DFT results

According to optB88-vdW, ordered Hf0.2Zr0.8Se1.4Te0.6 (space group P3m1) has a density of states within about 0.4 eV of the Fermi energy of 0.234 states/eV per atom.